Computed values

WC predicts that dimolybdenum nitride (space group #162) has a density of states within about 0.2 eV of the Fermi energy of 0.616 states/eV per atom.

LAK predicts that Ti₄NiCu (space group #123) has a density of states within about 0.2 eV of the Fermi energy of 0.626 states/eV per atom.

PBEsol predicts that Fe2PtPd (space group P4/mmm) has a density of states within about 0.2 eV of the Fermi energy of 0.659 states/eV per atom, an average band velocity magnitude at E_F of 4.573 10⁵ m/s, a spin polarization around the Fermi energy of -41.88 %, a Voigt–Reuss–Hill shear modulus of 99.02 GPa, a Hill Young's modulus E_H of 257.5 GPa and a c11 of 288.2 GPa.

LAK gives CaYIrRh₃ (space group #160) ([0001]–[11̄00] shear strain: +2.4%) a density of states within about 0.2 eV of the Fermi energy of 0.774 states/eV per atom.